formula, space group, measured, functional, result
La3MnON4, I4/mcm, -, HSE06, theoretical smallest direct gap 1.27 eV
tetragonal ordered Mg0.25Hg0.25Zn0.5Se, I-42m, -, HSE06, theoretical smallest direct gap 1.98 eV
monoclinic Sc2O3, C2/m, "Sc2O3 (cubic, Ia-3): band gap 6.0 eV, density 3.864 g/cm³ (298 K)", PBE0, theoretical smallest direct gap 6.52 eV; mass per unit volume 3.82 g/cm³
tetragonal LuYGaSbO7, P4_122, -, HSE06, theoretical smallest direct gap 4.21 eV